Q: What does LAK give for substitutional Ti on the Zr site in the TiN(111)/orthorhombic Hf0.5Zr0.5O2/TiN(111) stack with 5.6 extra O atoms per nm² (distance 3.0 Å to the electrode's outermost atomic plane, interface 2, bonds to 6 O, 6.3×10¹³ cm⁻²) (remark: one site in one model)?
A: The change in the electrode's Bader electron count caused by the defect is -0.41 and the Bader charge of the Ti atom is 2.02 e.

Task: estimate the LAK result for substitutional Cl at the O site in amorphous HfO2 between two Ru(0001) electrodes (interface #1, 8.6 Å from the electrode's outermost atomic layer, in amorphous HfO2, CN = 3 (Hf), 10.5×10¹³/cm²) (remark: one site in one model).
Answer: change in the electrode's Bader electron count caused by the defect 0.42 and Bader charge of the Cl atom -0.75 e